Calculated properties

Calculations on an ordered monolayer of the carboxylic acid C12H24O3 (R-COOH → RCOO* + H*, R = 11-hydroxyundecyl, H* on a surface anion) on bare monoclinic HfO2(001) (2.53 molecules per nm², 2 per cell) with rev-vdW-DF2 (remark: this kind of calculation missed its lab check; includes a rearrangement of the surface) yield a monolayer thickness (top atom of the uncoated surface to top atom of the molecules, excluding H) of 8.5 Å.